Calculated properties

silicon (111), monolayer chlorine-terminated (one Cl per top Si atom), after 5.2 Cl per nm² are replaced by fluorine, removal of one surface atom as SiF2(g), lateral cell area of 1.15 nm² / r2SCAN+rVV10 (remark: not checked against measurements; an upper bound) / E_removal (easiest site found, any ligands from the surface) 5.27 eV
initially bare InP(110), after adsorbing 4.1 F per nm², removal of one surface atom as InF3(g), 1.47 nm² cell / rev-vdW-DF2//r2SCAN+rVV10 (remark: not checked against measurements; a rebuilt layer, which a real surface needn't reach; an upper bound) / E_removal (easiest site found, any ligands from the surface) 4.07 eV
F-adsorbed Mo(110) (θ = 7.2 F/nm², initially adsorbate-free surface), removal of one surface atom as Mo(g), lateral cell area of 0.84 nm² / rev-vdW-DF2//r2SCAN+rVV10 (remark: not checked against measurements; an upper bound) / E_removal (easiest site found, any ligands from the surface) 7.24 eV
aminated monoclinic HfO2(001), with 3.8 bridging NH2 and 3.8 bridging OH per nm², after adsorbing 5.7 HCl per nm², removal of one surface atom as HfCl4(g), 1.05 nm² cell / HSE06//r2SCAN+rVV10 (remark: not checked against measurements; a rebuilt layer, which a real surface needn't reach; an upper bound; the starting surface has a lower form) / E_removal (easiest site found, any ligands from the surface) 3.03 eV